Simulation summary

diamond-cubic germanium, copper interstitial (Cu_i), defects of charge +1, ignoring scattering from mobile carriers by r²SCAN + T-matrix and Boltzmann transport (remark: this method missed its lab check on dopants that give free carriers; rough, as an atom is too loosely held to be harmonic) → lattice thermal conductivity at 300 K for a defect concentration of 1 × 10¹⁷ cm⁻³ 60.3 W m-1 K-1, lattice thermal conductivity (LTC) with 1 × 10^18 defects/cm^3 at T = 300 K 59.9 W m-1 K-1, lattice thermal conductivity κl (300 K, 1e19 defects/cm³) 57.1 W m-1 K-1, 300 K lattice thermal conductivity at a defect density of 1E20 cm-3 43.7 W m-1 K-1, lattice part of the thermal conductivity at 300 K with 1 × 10²¹ defects per cm³ 21.5 W m-1 K-1
free pair of neutral helium and cadmium atoms, zero of energy at infinitely separated atoms, lowest electronic state obtained by scalar-relativistic Hartree-Fock (remark: not checked against measurements) → two-body interaction energy at 1.3 Å separation 7.292 eV, two-body interaction energy at 1.4 Å separation 5.203 eV, two-body interaction energy at 1.5 Å separation 3.801 eV, two-body interaction energy at 1.6 Å separation 2.838 eV, two-body interaction energy at 1.8 Å separation 1.666 eV, two-body interaction energy at 2 Å separation 1.023 eV
MoCl4 + SiH4 → MoH(SiH3)Cl4 (gas phase, oxidative addition) by PW6B95-D3(BJ)//ωB97X-D3(BJ) (remark: the same calculation in ωB97M-V missed its lab check on activation energies; part of the path wasn't followed, so the barrier may be higher) → Δ‡H at 298 K referenced to the separated reactants (singlet reaction path) 120.8 kJ/mol
cubic gallium arsenide, titanium replacing gallium (Ti_Ga), spin state with total moment 0 μB for defect charge +1 and 1 μB for defect charge 0 by r2SCAN meta-GGA (remark: such energies were too low in their lab check) → vertical PL energy, conduction band electron captured by the defect at q = +1 0.48 eV, vertical photoionization energy for electron emission from charge state 0 0.68 eV, vertical emission energy for radiative hole capture at charge state 0 0.28 eV, vertical hole photoionization energy of the defect in charge state +1 0.48 eV
InGaZnO4 in a low-density amorphous state at 5.53 g/cm³, Ga atom (with a share of the trapped electrons; neighbours O at 1.88, 1.93 and 1.95 Å; nearest metal Zn at 2.55 Å; 1.63 Å from the defect) at an O vacancy (charge 0; the missing O was bonded to 1 In, 1 Ga and 2 Zn; nearest metals Ga at 1.6 Å, Zn at 1.8 Å, In at 2.2 Å, Zn at 2.6 Å and Ga at 3.5 Å) by HSE06 on r²SCAN geometries (remark: such values missed their lab check; a learned potential made the glass) → NQCC C_Q for Ga-71 -26.5 MHz, electric field gradient asymmetry parameter 0.68
breakup of the free AsCl2(NCO)⁻ ion into separated AsCl2 and NCO⁻ fragments by ωB97M-V//ωB97X-D3(BJ) (remark: not checked against measurements) → dissociation energy at 0 K 1.60 eV
cubic nickel monoaluminide in Pm-3m, cubic, site-exchange disorder, long-range atomic order 0.51, ordered limit 1, random limit 0 by r²SCAN on PBEsol geometries (remark: a cell changed shape, which a film might not allow) → N(EF) 0.43 states/(eV atom), ΔE per atom with respect to the ideal crystal 0.240 eV/atom
gaseous Ga(hfac), name: (hexafluoroacetylacetonato)gallium by ωB97M-V//ωB97X-D3(BJ) → C 2p AO contribution to the excess-electron MO (optimized anion) 62 %, O 2p AO contribution to the excess-electron MO (optimized anion) 28 %, F 2p AO contribution to the excess-electron MO (optimized anion) 5 %, fraction of the relaxed anion's excess-electron orbital outside the occupied free-atom shells 4 %, root-mean-square orbital radius r_rms of the excess electron (relaxed anion) 2.0 Å